Calculated properties

Compound  Space group  System  Theory  Remark  Electron effective mass [m_0]
ordered Cd0.2Zn0.8S0.4Se0.6  R3m, no. 160  -  optPBE-vdW  -  0.11
ordered In0.8Al0.2P0.8As0.2  R3m, no. 160  -  PBEsol  -  0.05
tetragonal perovskite strontium hafnate  -  -  LDA  -  0.60
Mg2ZrTiO6  R3  +2.4% biaxial strain in the (11-20) plane  r2SCAN  doubtful  3.91
MgCu2SiS4  Pmn21  +1.5% biaxial strain in the (100) plane  PBEsol  -  0.22
Rb2InBiBr6  R3, no. 146  -  r2SCAN  -  0.43
GaAl4BP6  Cm, no. 8  +1% axial strain in the [010] direction  HSE06  -  0.37
lithium oxide (Li2O)  Pnma, no. 62  +1.5% uniaxial deformation along [001], cell otherwise fixed  mBJ  doubtful: the differences between the cells may be largely numerical noise or rounding  0.79